hexagonal trisilicon tetranitride (P6_3/m), structure type β-Si3N4, shear loading on (11-20) parallel to [0001], other σ_ij = 0
functional: r²SCAN
separation of the silicon–nitrogen neighbours most extended by the load when sheared to 0% strain: 1.729 Å
separation of the silicon–nitrogen neighbours most extended by the load when sheared to 1.4% strain: 1.729 Å
separation of the silicon–nitrogen neighbours most extended by the load when sheared to 3.5% strain: 1.730 Å
separation of the silicon–nitrogen neighbours most extended by the load when sheared to 7% strain: 1.734 Å
separation of the silicon–nitrogen neighbours most extended by the load when sheared to 10.5% strain: 1.740 Å
separation of the silicon–nitrogen neighbours most extended by the load when sheared to 14% strain: 1.750 Å